At the r2SCAN+rVV10 level, the etch step *NH + HF(g) → F (on 1 Zr) + *NH-H (HF splitting its H-F bond; once the site has reacted with 1 HF) on pristine ZrN(100) surface (1.36 nm² cell) shows a Bader charge of the reacting Zr atom at the transition state of 1.90 e, a Bader charge of the reacting N atom at the transition state of -1.63 e, a Bader charge of the reacting F atom at the transition state of -0.78 e and a Bader charge of the reacting H atom at the transition state of 0.70 e.
According to DD-r2SCAN, Ga on Zn's site next to a vacancy of Zn in InGaZnO4 (P2/m) (with its cations ordered, net spin 1 μB at charge 0 and 0 μB at charge -1) (remark: one charge is never the lowest (negative U)) has a mass-weighted displacement ΔQ between the charge states (0/-1) of 2.78 amu^½ Å and a largest displacement of an atom between the charge states (0/-1) of 0.12 Å.
According to r2SCAN+rVV10, an N atom (in C2H7InNO; bonded to 2 C and In, and to Zn of the surface) of the adsorbed product of the step O-In(NMe2)2* + H2O → O-In(NMe2)(OH)* + HNMe2 (earlier: In(NMe2)3 monomer binds at O-H and loses NMe2 as HNMe2) on hydroxylated wurtzite ZnO(0001) with a bridging OH density of 5.6 × 10¹⁴ cm⁻² (coverage 0.92 per nm²) (remark: the slab has an unscreened polarization field; the product may have lower forms) has a bond length N-C of 1.47 Å, a bond length N-In of 2.21 Å, a bond length N-Zn (to the surface) of 2.03 Å and a height above the adsorbate-free surface's top heavy atom of 0.9 Å.
According to transition-state theory with Eckart tunneling on ωB97M-V//ωB97X-D3(BJ), the gas-phase protolysis SiH(N(CH3)2)3 + HI → SiI(N(CH3)2)3 + H2 (remark: this method missed its lab check on rates; a far lower saddle may exist) has a log10 of the reaction probability per collision (100 °C, high-pressure limit) of -20.1, a log10 of the reaction probability per collision (200 °C, high-pressure limit) of -16.9, a log10 of the reaction probability per collision (300 °C, high-pressure limit) of -14.7 and a log10 of the reaction probability per collision (400 °C, high-pressure limit) of -13.2.
According to G0W0@ωB97X-D3(BJ)//ωB97X-D3(BJ), gaseous Ru(dmbd)(CO)3 (name: tricarbonyl(2,3-dimethylbutadiene)ruthenium) (remark: not checked against measurements) has a binding energy of occupied level 7 (counted from the highest, with levels of like energy grouped) of 12.8 eV, a binding energy of occupied level 8 (counted from the highest, with levels of like energy grouped) of 13.3 eV, a binding energy of occupied level 9 (counted from the highest, with levels of like energy grouped) of 14.0 eV, a binding energy of occupied level 10 (counted from the highest, with levels of like energy grouped) of 14.6 eV, a binding energy of occupied level 11 (counted from the highest, with levels of like energy grouped) of 15.0 eV and a binding energy of occupied level 12 (counted from the highest, with levels of like energy grouped) of 15.1 eV.
According to RPBE//rev-vdW-DF2, HI adsorbed on Al/Cu-terminated η2-CuAl(001) (axes b < c < a) (remark: the same calculation in rev-vdW-DF2 missed its lab check; some starts fell apart, so it may be short-lived) has an adsorption energy (negative if bound) of 0.02 eV.
According to HSE, a near-interface In vacancy at HfO2 on In-terminated InAs(001) (6.7 Å into the InAs from interface 2, the lower cation-terminated (001) face of InAs against HfO2, at a site bonded to 4 As) (remark: one site in one model; one charge is only metastable; the defect moves or rebonds away from this site; this method missed its lab check) has a vertical level above valence band of InAs (charge 0 to +1) of 0.44 eV, a relaxation energy after the vertical transition (charge 0 to +1) of 0.38 eV and a mass-weighted displacement ΔQ between the charge states (+1/0) of 9.3 amu^½ Å.
According to HSE06 on r2SCAN geometries, an In atom (bonded to 6 O at 2.10 to 2.53 Å) in amorphous In-Ga-Zn oxide (In:Ga:Zn = 2:1:3) (defect-free, quenched sample 7) (remark: such values missed their lab check, which had only other elements; a learned potential made the glass) has a quadrupole coupling C_Q of ¹¹⁵In of 174 MHz.
According to transition-state theory with Eckart tunneling on CCSD(T)//ωB97X-D3(BJ), the bimolecular oxidative-addition reaction between PtCl2(CO)2(g) and HF(g) producing PtHCl2F(CO)2(g) (remark: the same calculation in ωB97M-V missed its lab check on rates; a far lower saddle may exist; may be far slower at low pressure; its basis overbinds saddles with such heavy atoms, so the barrier is probably too low) has a log10 of the rate constant in cm³ molecule⁻¹ s⁻¹ (100 °C, high-pressure limit) of -54.9, a log10 of the rate constant in cm³ molecule⁻¹ s⁻¹ (200 °C, high-pressure limit) of -46.1, a log10 of the rate constant in cm³ molecule⁻¹ s⁻¹ (300 °C, high-pressure limit) of -40.2 and a log10 of the rate constant in cm³ molecule⁻¹ s⁻¹ (400 °C, high-pressure limit) of -36.1.
At the rev-vdW-DF2 level, Pd-doped Ru(10-10) (one substitutional dopant, site 3.0 Å below the surface) (remark: this method missed its lab check on pure metals) shows a substitution energy (Pd taken from solid Pd, Ru returned to solid Ru) of 0.60 eV and a segregation energy (from the like site 4.6 Å deep, negative if this site is favored) of 0.16 eV.
At the PBEsol ΔSCF on r2SCAN+rVV10 geometries level, a surface O atom (bonded to 2 Hf, and to N of the adsorbate; 2.2 Å below the adsorbate-free surface's top heavy atom) beside intact adsorbed NH on OH-terminated amorphous HfO2 (6.7 OH nm⁻²) (coverage 0.84 per nm²) (remark: its lab check passed, but had no case like this; one small patch, and a learned potential made the glass; a bond of the surface opens) shows a core-level O 1s binding energy (from the vacuum level of the adsorbate-free surface, calibrated to one measured line) of 536.17 eV and a core-level O 1s binding-energy shift (relative to the substrate's own line) of 1.66 eV.
According to HSE06 on r2SCAN geometries, a Ga atom (bonded to 4 O at 1.82 to 1.89 Å) (the lower in coupling of 2 such) in a-GaZnO (Ga:Zn = 1:5) (defect-free, quenched sample 5) (remark: such values missed their lab check; a learned potential made the glass) has a quadrupole coupling C_Q of ⁷¹Ga of -14.3 MHz.
According to r²SCAN, an O atom (bonded to 1 In and 2 Ga; 2.95 Å from the defect) at an O vacancy (charge 0; the missing O was bonded to 2 In and 1 Ga; nearest metals In at 1.4 Å, Ga at 1.8 Å, In at 2.9 Å, In at 3.3 Å and Zn at 3.5 Å) in amorphous oxide with a metal composition of In:Ga:Zn = 3:1:1 (remark: not checked against measurements; a learned potential made the glass; includes a lasting rearrangement of the glass; with the core hole its sign may differ) has an initial-state O 1s binding-energy shift (relative to its element's mean in the defect-free film) of -0.04 eV and an initial-state O 1s binding-energy shift (relative to the same atom without the defect) of 0.30 eV.
According to binary-encounter-Bethe (BEB) theory on G0W0 levels//ωB97X-D3(BJ), gaseous Hf(NMe2) (name: (dimethylamido)hafnium) (remark: not checked against measurements) has a peak total electron-impact ionization cross section of 15.9 Å² and an electron energy at the peak of the ionization cross section of 59 eV.
At the r2SCAN molecular dynamics level, the recoil ejection of Al(OH) from the surface of AlN(0001) with OH on three in four of the top Al atoms and H2O on the rest (kick along the outward normal to the group Al(OH) as a whole, which has 3 Al-N bonds to the surface and whose Al lies 2.28 Å below the highest atom, 1.00 nm² cell at 0 K, one trajectory after a recoil of 12.62 eV) (remark: may be off, as the trajectory didn't conserve energy well) shows a rise of the Al(OH) (at 7.32 fs) of 0.53 Å, a rise of the Al(OH) (at 15.16 fs) of 1.04 Å, a rise of the Al(OH) (at 24.03 fs) of 1.50 Å, a rise of the Al(OH) (at 37.53 fs) of 2.01 Å, a rise of the Al(OH) (at 58.53 fs) of 2.51 Å and a rise of the Al(OH) (at 87.03 fs) of 3.02 Å.
At the RPBE ΔSCF on r2SCAN+rVV10 geometries level, a C atom (bonded to 2 F, and to N and Ti of the surface) of intact adsorbed CF2 on pristine TiN(100) (coverage 0.86 per nm²) (remark: its lab check passed, but had no case like this) shows a core-level C 1s binding energy (from the Fermi level, calibrated to one measured line) of 287.88 eV.
According to r2SCAN on HSE06 geometries, Co_Hf in HfSiO4 (I4_1/amd) (charge 0, spin 5/2, about Cs symmetry, nucleus: O with 1 Si at 1.64 Å, 1 Co at 2.12 Å and 1 Hf at 2.22 Å, 2.12 Å from the atom with the most spin) has a quadrupole coupling eQVzz/h of ¹⁷O of 3.42 MHz and a net spin on the atom (in its Voronoi cell) of 0.102 electrons.
According to optB88-vdW//rev-vdW-DF2, RhH(CO)4 adsorbed on Rh(111) with a precoverage of 6.0 CO nm⁻² (1.01 nm² cell) (remark: the same calculation in rev-vdW-DF2 missed its lab check on clean surfaces; a ligand is bound by another atom than usual; an adsorbed state may be short-lived; it may split as it lands; a bond is so stretched that an adsorbate may be little more than its pieces; it binds differently on the clean surface) has a change in adsorption energy from the clean surface (positive if weaker) of 0.38 eV.
According to rev-vdW-DF2//r2SCAN+rVV10, the etch step Cl(g) → Cl (on its neighbour Si), with none of the surface's bonds parted (the first reaction of Cl• near the Si-Si back bond of (*Si)2SiF2; once the site has reacted with 1 F2) on Si(100)-(2×1):F with one F on each dimer atom (1.18 nm² cell) (remark: r2SCAN+rVV10 missed its lab check on barriers; a barrierless path may exist; a lower path may exist; another bond may react more easily; its electronic state is in doubt; semilocal DFT tends to lower or remove radicals' barriers; the etchant has already bound at the start; the path was followed in a higher electronic state; the saddle may be that of another motion) has an activation barrier (from the start of the path) of 0.06 eV.
At the rev-vdW-DF2 level, an ordered monolayer of the alcohol C8H18O (R-OH → RO* + ½ H2, R = octyl) on bare Au(111) surface (5.49 molecules per nm², 2 per cell) (remark: this kind of calculation missed its lab check; such changes were mostly too negative; without the herringbone reconstruction) shows a change in work function on coating of -0.75 eV.
At the rev-vdW-DF2 level, an ordered monolayer of the amine C12H27N (R-NH2 → RNH2*, R = dodecyl) on bare rutile GeO2(110) (3.74 molecules per nm², 2 per cell) (remark: this kind of calculation missed its lab check; sensitive to the slab's thickness) shows a monolayer thickness (from the uncoated surface's top atom to the molecules', not counting H) of 11.5 Å.
According to harmonic transition-state theory on rev-vdW-DF2, the reaction Mo((CH3)3CN)2(N(CH3)2)2* → Mo(CH3C(CH2)(CH3)N)((CH3)3CN)(N(CH3)2)2* + H* on Si-terminated tetragonal MoSi2(112) precovered with 2.4 N(CH3)2 per nm² (1.65 nm² cell) (remark: this method missed its lab check on clean surfaces' barriers; the layer rearranges into a higher form than its reference, and a lower one may exist; may be too fast, as any rise to the separated fragments isn't counted) has a log10 of the forward rate constant in s⁻¹ (200 °C) of -5.1, a log10 of the forward rate constant in s⁻¹ (300 °C) of -2.1, a log10 of the forward rate constant in s⁻¹ (400 °C) of 0.0 and a log10 of the reaction probability per collision from the gas (300 °C, if the layer doesn't block it) of -7.8.
At the GGA-PBEsol level, substitutional Cr on the Mo site at the 1/2⟨111⟩ 71° mixed dislocation in Mo (Im-3m) (Burgers vector 1/2⟨111⟩, line along ⟨111⟩, glide plane (110), one defect per 8.1 Å of line) (remark: the same calculation in r2SCAN missed its lab check in other metals) shows a binding energy to the dislocation (positive if they attract) of 0.73 eV.
According to LAK on r2SCAN geometries, an O atom (bonded to 3 In and 1 Zn; 2.83 Å from the defect) at an O vacancy holding one H (charge -1; as H on metal; the missing O was bonded to 4 In; nearest metals In at 2.0 Å, In at 2.5 Å, In at 2.5 Å, Ga at 2.7 Å and In at 3.2 Å) in amorphous oxide with a metal composition of In:Ga:Zn = 10:1:1 (remark: such values missed their lab check; a learned potential made the glass; it may ionize in a larger cell; metals trap two of the electrons, and in HSE06 such forms are almost never as stable as charge +1; includes a lasting rearrangement of the glass) has a quadrupole coupling C_Q of ¹⁷O of 5.20 MHz.